DFT results

compound	symmetry	system	method	remark	isotropic ¹⁷O hyperfine constant A_iso [MHz]	anisotropic part b of the ¹⁷O hyperfine interaction (A∥ = a_iso + 2b) [MHz]
θ-Al₂O₃	C2/m	N_O–V_O, charge 0, spin 1/2, on the O site with 3 Al at a mean 1.83 Å and the O site with 4 Al at a mean 1.93 Å, about Cs symmetry, nucleus: O with 3 Al at 1.76 to 1.88 Å, 3.19 Å from the atom with the most spin, mean of 2 alike	r²SCAN on HSE06 geometries	this charge is never the stable one; in a test radical the isotropic part was over 25% off the all-electron value	-13.9	-2.84